DFT results

PBE0-D3(BJ) predicts that gaseous As(SiH3)3 has a As-Si distance (centre to ligand) of 2.355 Å, an intrinsic atomic orbital charge on the central As of -0.26 e and a Bader charge on the central As of -1.30 e.